{"formula": "B1 Li1 Mg1 N2", "sg": "I-4m2, tetragonal", "xc": "r2SCAN+rVV10 for the defects, against the other code's G0W0 band edges", "p-type pinning level above the G0W0 valence band edge [eV]": 2.86, "n-type pinning energy below the G0W0 conduction band minimum [eV]": 0.05}
{"formula": "Cd1 O6 Sb2", "sg": "P321, trigonal", "xc": "r2SCAN+rVV10 for the defects, against the other code's G0W0 band edges", "p-type pinning level above the G0W0 valence band edge [eV]": 2.23, "n-type pinning energy below the G0W0 conduction band minimum [eV]": -1.42}
{"formula": "MgCdPtO4 (magnesium cadmium platinum oxide)", "sg": "P1, triclinic", "xc": "r2SCAN for the defects, against the other code's G0W0 band edges", "p-type pinning level above the G0W0 valence band edge [eV]": 1.25, "n-type pinning energy below the G0W0 conduction band minimum [eV]": 0.99}
{"formula": "C6 O7 Si8", "sg": "P-31m, trigonal", "xc": "r2SCAN for the defects, against the other code's G0W0 band edges", "p-type pinning level above the G0W0 valence band edge [eV]": -0.41, "n-type pinning energy below the G0W0 conduction band minimum [eV]": -0.34}